Calculations on CoCu2Ni (space group Cmmm, #65) with EAM (force field) yield a volume of 11.4 Å³/atom.
Calculations on ordered Si0.5Ge0.5 (space group Pmma, #51) (biaxially strained by -3% in the (010) plane) with DFT (PBEsol) yield a lattice constant a of 3.810 Å, a lattice constant b of 4.013 Å, a lattice constant c of 5.381 Å, a density of 4.066 g/cm³, a mean distance to the nearest neighbour of 2.356 Å and a shortest distance from Ge to its first shell of neighbours of 2.389 Å.
With MACE-MPA-0 (machine-learned potential), we obtain for Ge2BiSb3Te8 (space group Cm, #8) (-2.4% axial strain in the [100] direction) a volume of 33.8 Å³/atom.
With DFT (PBEsol), we obtain for GaVGe2 (space group R3m, #160) (in the InVGe2 lattice) a mean distance to the nearest neighbour of 2.585 Å and a mean distance from the Ga site to its 13 nearest neighbours of 3.140 Å.
Calculations on ScGaO3 (space group R3c, #161) (under uniaxial strain of -3% in the [0001] direction, other dimensions fixed) with GW (G0W0 from PBE) yield a computed smallest direct gap of 5.890 eV.
With hybrid DFT (HSE06), we obtain for a free-standing 2D crystal of SnPtS4 (in the SnPtSe4 lattice) a computed smallest direct gap of 2.553 eV.
With DFT (PBEsol), we obtain for W2TiVS8 (space group Cmm2, #35) a volume of 18.0 Å³/atom.
Calculations on ordered Hg0.25Zn0.75Te (space group Amm2, #38) (-3% axial strain in the [010] direction) with DFT (LDA) yield an electron effective mass of 0.06 m_e.